First-principles data

PBE gives the (11-20) surface of HfZr [P-6m2] (4.8 Å film) a surface energy γ of 1.72 J/m2.

PBE gives a rhombohedral MgZnO2(11-20) slab [R-3m, no. 166] (4.5 Å thick film) an ionisation energy of 4.34 eV.

HSE06@PBE gives the (100) surface of SiO2 [I41/amd] (5.3 Å film) an electron affinity χ of 2.16 eV. Measurements on SiO2 (amorphous) find an electron affinity of 0.9 eV (298 K).

r²SCAN gives an orthorhombic TaNb2WO8(010) slab [Cmm2, no. 35] (7.0 Å thick film) a WF of 4.97 eV.

PBEsol predicts that a tetragonal FeCo2Ni3(110) slab [P4mm, no. 99] (6.9 Å thick film) has a surface energy γ of 2.78 J/m2.

PBEsol gives MgZn3O4 [R3m] a V/N of 11.9 Å³/atom.

PBE+D3(BJ) gives chlorine at the oxygen position (Cl_O) in montroydite (HgO) [Pnma, no. 62] (1 in every 16 substituted) a unit-cell edge length a of 6.830 Å, a unit-cell edge length b of 5.613 Å, a lattice constant c of 3.704 Å, a ⟨d⟩ from the doped site to its 2 NNs of 2.461 Å and a relative change in volume per atom of 3.223 %.

PBE+D3(BJ) predicts that an atomically thin sheet of orthorhombic NbMoSe4 [Pmma, no. 51] (1-layer-thick film) has an average nearest-neighbor distance of 2.554 Å, a thickness between the outermost atoms of 3.392 Å, a unit-cell edge length a of 3.365 Å and a unit-cell edge length b of 5.825 Å.

PW91 predicts that monoclinic Mg4CdSe5 [Cm, no. 8] has a computed max. energy gap near EF of 1.693 eV and a computed E_LUMO − E_HOMO of 1.693 eV.

PBEsol gives monoclinic Pt2NiTe3 [C2/m, no. 12] a D(E) averaged from about 0.4 eV below to about 0.4 eV above EF of 0.504 states/eV per atom.

PBE gives orthorhombic ZrPtSiGe [Pmn21, no. 31] a crystal density of 9.236 g cm⁻³, an average nearest-neighbor distance of 2.568 Å, a unit-cell edge length a of 4.050 Å, a unit-cell edge length b of 6.177 Å, a lattice constant c of 5.563 Å and a mean interatomic distance between silicon and its 10 nearest neighbouring atoms of 2.831 Å.

revPBE predicts that a monoclinic ZnSiO3(100) slab [C2/m, no. 12] (5.0 Å thick film) (remark: doubtful: it includes the strain energy of another functional's geometry) has a surface energy γ of 1.19 J/m2.

PBEsol predicts that a neutral Ge-on-Si antisite (next to 5 Si and 5 W) in W3Ge2Si4 [Fmm2] (27-atom cell) has a mean radial displacement of the defect's first coordination shell (positive outward) of 0.022 Å and a max. displacement of host atoms of 0.029 Å.

HSE06 gives orthorhombic Ti2SnGeO8 [Immm, no. 71] (remark: doubtful: it includes the strain energy of another functional's geometry) a formation energy referenced to the Cmmm phases of TiSnO4 and TiGeO4 of 8.366 meV/atom.

PBE predicts that Sb substituting for Te in ZnTe [F-43m] (1 in 16) (remark: doubtful: it includes the strain energy of another functional's geometry) has a substitutional energy of 1.49 eV.

PBE predicts that a neutral oxygen monovacancy (V_O) (4-fold site) in M'-YTaO4 [P2/c, no. 13] (24-atom supercell, referenced to the pure elements) has an energy of formation of 5.87 eV.